Simulation summary

[r2SCAN] HgSb2O6 (P-31m): crystallographic density Dx = 7.48 g cm⁻³, energy relative to the most stable decomposition products = -12 meV per atom, E_coh = 3.76 eV/atom